Computed values

compound & symmetry & theory & remark & energy of mixing from BN and BP in the P63/mmc structure [meV/atom] \\
\hline
B$_{3}$P$_{2}$N & Cmcm, No. 63 & vdW-DF & doubtful: it includes the strain energy of another functional's geometry & 133.9 \\